First-principles data

formula	case	theory	remark	result
Ge(110), with one H on each top Ge atom	etch step (*Ge)(*GeH)2Ge(OCH3) + H2O(g) → (*Ge)(*GeH)Ge(OCH3)(OH) + *GeH2 (H2O breaking the Ge-Ge chain bond), 1.36 nm² cell	r2SCAN+rVV10	-	vibrational zero-point correction to ΔE‡ with respect to the pre-reaction adsorption complex -0.13 eV; zero-point energy correction to the TS energy with respect to the isolated reactants -0.06 eV; zero-point contribution to the adsorption energy of the reactant 0.07 eV; ZPE correction to the reaction energy (separated reactants → product) 0.01 eV
α-cristobalite SiO2(101) slab with 4.9 single Si–OH groups per square nanometer of surface	reaction O-SiH2I* + OH → O-SiHI* + H2O (hydrogen abstraction by a radical; following O-H* + SiH2I2 → O-SiH2I* + HI; the grafted Si is bonded to one O of the surface), 1.63 nm² supercell	r2SCAN+rVV10	the saddle may be that of another motion	ΔZPE‡ relative to the adsorbed pre-reaction complex -0.04 eV; ZPE correction to the TS energy (relative to separated reactants) 0.03 eV